First-principles data

crystal  space group  method  magnetic moment per atom [μ_B/atom]
Rb2LiAlCl6  Fm-3m  r2SCAN+rVV10  0.00
Cs$_{3}$WO$_{4}$F  I4/mcm, #140  r2SCAN meta-GGA  0.00
TlZn$_{26}$S$_{26}$F  P1, #1  r2SCAN meta-GGA  0.00
Na$_{3}$YBr$_{6}$  P$\bar{3}$1c, #163  r2SCAN+rVV10  0.00
SrCu$_{2}$P$_{2}$  I4/mmm, #139  r2SCAN meta-GGA  0.00
Sn$_{3}$Sb$_{2}$Se$_{6}$  Pnma, #62  r2SCAN meta-GGA  0.00
KNb$_{2}$S$_{4}$  P$\bar{6}$m2, #187  r2SCAN meta-GGA  0.00
Hf$_{2}$RhAl$_{3}$  R$\bar{3}$m, #166  r2SCAN+rVV10  0.00
KHgSnF7  P-31c  r2SCAN meta-GGA  0.00
Li$_{3}$(SO$_{4}$)I  P6$_{3}$mc, #186  r2SCAN meta-GGA  0.00
ZrCuSi  Pnma, #62  r2SCAN meta-GGA  0.00
Sr2TiGeO6  Fm-3m  DFT (PBEsol)  0.00
α-CuGaO$_{2}$  -  HSE06+D3  0.00
NbMnSb  F$\bar{4}$3m, #216  r2SCAN meta-GGA  0.33
SrCCl  P$\bar{3}$m1, #164  r2SCAN+rVV10  0.00
Sr$_{6}$IrPt$_{2}$  P$\bar{6}$2m, #189  r2SCAN meta-GGA  0.00
Ag$_{2}$CoO$_{2}$  P$\bar{3}$m1, #164  r2SCAN meta-GGA  0.03
Rb$_{2}$CuHS$_{2}$  P2$_{1}$/m, #11  r2SCAN+rVV10  0.00
ordered Ba$_{0.5}$Ca$_{0.5}$  Pm$\bar{3}$m, #221  r2SCAN+rVV10  0.00
matlockite-type BiOBr  -  r2SCAN+D4  0.00
NiPt$_{2}$Zn  P4/mmm, #123  r2SCAN meta-GGA  0.30
CsRu$_{2}$Sb$_{2}$  I4/mmm, #139  r2SCAN+rVV10  0.00
InAsO4  P2/c  r2SCAN+rVV10  0.00
MgAu$_{8}$  P$\bar{6}$2m, #189  r2SCAN meta-GGA  0.00
ThIr2B2C  I4/mmm  r2SCAN meta-GGA  0.00
Th2Pb2C  P-3m1  r2SCAN meta-GGA  0.00
Ra2FeNbO6  P63mc  r2SCAN meta-GGA  0.00
MgCr$_{2}$Te$_{3}$  P6$_{3}$/mmc, #194  r2SCAN meta-GGA  1.33
ordered InBr$_{0.5}$Cl$_{0.5}$  Fm$\bar{3}$m, #225  r2SCAN+rVV10  0.00
ScZrF$_{7}$  P$\bar{4}$2$_{1}$m, #113  r2SCAN meta-GGA  0.00
Hg2PCl2  C2/m  r2SCAN meta-GGA  0.00
Mg$_{3}$V$_{5}$B$_{12}$  P$\bar{6}$m2, #187  r2SCAN meta-GGA  0.00